## hexagonal Mg₂Ni (#180)
r²SCAN results
plasma energy: 4.1 eV
root mean square Fermi speed: 0.49 ×10⁶ m/s
coupling weighted logarithmic mean phonon energy: 15 meV
coupling weighted root mean square phonon energy: 20 meV
lambda times mean square phonon energy: 110 meV²
phonon energy below which half of lambda lies: 15 meV

## Ta-Nb-W compound Ta₄NbW (#123)
r²SCAN results
plasma energy (a): 7.9 eV
plasma energy (c): 5.6 eV

## Ba2BiSb2 (Immm)
PBEsol with spin–orbit coupling results
plasma energy (a): 2.4 eV
plasma energy (b): 5.1 eV
plasma energy (c): 1.1 eV

## Zr₂Ni₂₁B₆ (zirconium nickel boride) (#225)
r²SCAN results
plasma energy: 3.1 eV
root mean square Fermi speed: 0.23 ×10⁶ m/s
coupling weighted logarithmic mean phonon energy: 25 meV
coupling weighted root mean square phonon energy: 32 meV
lambda times mean square phonon energy: 250 meV²
phonon energy below which half of lambda lies: 23 meV